Calculated properties

When an In atom (bonded to 5 O; 3.13 Å from the defect) at interstitial H (charge -1; as H on metal; nearest metals Ga at 1.8 Å, In at 1.9 Å, Ga at 2.7 Å, Zn at 3.0 Å and In at 3.1 Å) in amorphous InGaZnO4 is calculated with HSE06 on r²SCAN geometries (remark: such values missed their lab check, which had only other elements; a learned potential made the glass; usually not the lowest form at this charge), the quadrupole coupling C_Q of ¹¹⁵In is -200 MHz.
We ran PBEsol ΔSCF on r²SCAN+rVV10 geometries on a C atom (in C12H33HfN4; bonded to 2 H, N and C; C-N 1.46 Å, C-C 1.53 Å; one of 3 alike) of reacted Hf(NEtMe)4 (turned into C12H33HfN4 (with H from the slab, on O)) on a-SiO2 functionalized with OH at 4.1 groups/nm² (0.69 nm⁻² coverage) (remark: not checked against measurements; one small patch, and a learned potential made the glass; the surface is metastable, as it has a lower form; other products may be lower) and found that its core-level C 1s binding-energy shift (relative to C bonded to 2 H, N and C in gaseous Hf(NEtMe)4) is -0.64 eV.